Computed values

orthorhombic RuRh₃Al₄ (space group Pmmm, orthorhombic); optB88-vdW; average DOS within approximately ±0.2 eV of the Fermi level 0.185 states/eV per atom
monoclinic Cd₃Zn₃S₂Te₄ (space group Cm, monoclinic), +1.5% biaxial strain in the (001) plane, other dimensions held; r2SCAN meta-GGA; lowest zone-centre optic mode frequency (negative when imaginary) 26.76 cm-1
trigonal Zr₂N₂Se (space group P3̄m1, trigonal); DFT (PBEsol); calculated electronic band gap 0.28 eV
HgZnS2 (space group R3m); r²SCAN0; V/N 22.4 A^3/atom
rhombohedral H₃SBr (space group R3m, rhombohedral), -3% uniaxial strain along [1-100]; HSE06+D3; lowest zone-centre optic mode frequency (negative when imaginary) 110.8 cm-1
orthorhombic Ba₂CoO₃ (space group Immm, orthorhombic); CHGNet 0.3.0 (machine-learned potential) (remark: without LO-TO splitting); highest-frequency Γ mode without LO–TO splitting 336 cm-1
rhombohedral In₄AlPSb₄ (space group R3m, rhombohedral); r2SCAN meta-GGA; lowest zone-centre optic mode frequency (negative when imaginary) 28.42 cm-1
tetragonal Zr₂MoPd (space group P4/mmm, tetragonal); vdW-DF2; calculated electronic band gap 0.00 eV